With PBEsol, we obtain for Al2Ga2N3P (P3m1) an electronic density of states near the Fermi level (within about 0.2 eV) of 0.063 states/eV per atom.
Calculations on GeSb2Se4 (I-4m2) with PBEsol yield a lattice constant a of 5.648 angstrom, a lattice constant c of 11.14 angstrom, a calculated density of 5.906 g/cm³, a nearest-neighbor distance averaged over all atoms of 2.791 angstrom, a shortest Ge nearest-neighbour distance of 2.746 angstrom and a maximum distance from Ge to its first-shell neighbors of 2.824 angstrom.